Calculated properties

We ran PBEsol+D3 on P substituting for C (next to 4 Sn) in Sn2Si2CGe3 [Cmm2] (16.7% P) and found that its near-Fermi-level density of states (DOS, window half-width ≈ 0.4 eV) is 0.092 states/eV per atom.
When the (110) surface of Ta8Cr [I4/mmm] (13.8 Å film) is calculated with vdW-DF3-opt2, the calculated band gap is 0.00 eV.
We ran r2SCAN on La3Ni2Ge2 [#71] and found that its formation energy is -0.69 eV/atom.
When the (110) surface of In3As2Sb [Cmc21] (4.3 Å film) is calculated with r2SCAN, the conduction band minimum below the vacuum level is 3.40 eV.
When a (100)-oriented surface of V2In [#139] (7.9 Å thin film) is calculated with LDA, the work function is 3.87 eV.
When a film with its surfaces parallel to the (0001) planes of MgGa2 (ca. 10 Å thick, outermost gallium exchanged for indium) is calculated with PBEsol, the work function is 4.11 eV.
We ran r2SCAN on a neutral vacancy on the arsenic sublattice (site 3 of 6) in InAl2As3 [#156] (supercell size: 36 atoms, reference: pure elements) and found that its E_f is 4.61 eV.
When a neutral gallium antisite on the manganese site in MnCo4Ga3 [#47] (supercell size: 32 atoms, reference: pure elements) is calculated with optPBE-vdW (remark: doubtful: it includes the strain energy of another functional's geometry), the E_f is -0.39 eV.